Simulation summary

* substrate-free HfO₂ film with a thickness of 8 cation layers, cut parallel to the (011) plane of the polar Pca21 crystal, polar along c, added F⁻/H⁺ ion pairs at 1 per 37 Å² cell, anion on the positive face and cation on the negative: HSE06 on r2SCAN+rVV10 geometries (remark: not checked against measurements; sensitive to the arrangement of H; the k-mesh can miss a band edge) depth of the bulk conduction band minimum below the vacuum level of the positive polar face 3.40 eV, electron affinity from the bulk CBM at the negative polar surface 0.66 eV
* free-standing Hf₀.₅Zr₀.₅O₂ slab (parent phase: tetragonal P42/nmc, orientation: (110), cation layers: 6), indexing cell: 3.6 × 3.6 × 5.2 Å, cation order: alternating Hf/Zr planes, HF coverage: 1 per 26 Å² cell on each face: HSE06 on r2SCAN+rVV10 geometries (remark: not checked against measurements; it may have no barrier to the lower form; sensitive to the arrangement of H; only metastable; the k-mesh can miss a band edge) E_vac − E_CBM(bulk) averaged over both faces 2.95 eV